A neutral Ge monovacancy in alpha-cristobalite germania (24-atom cell, O-rich) was studied in r²SCAN+D3(BJ), where its defect formation energy equals 6.58 eV. A thin (110)-oriented layer of ThAu2In (about 12 Å thick, with Hg for the outermost Au) was studied in HSEsol, where its work function equals 4.05 eV. lithium indium selenide(10-10) surface (space group #166) (6.7 Å film) was studied in DFT-PBEsol, where its ionization potential equals 5.72 eV. MgSnSi2O6(001) surface (space group #15) (10.3 Å film) was studied in DFT-HSE06, where its electron affinity equals 2.41 eV.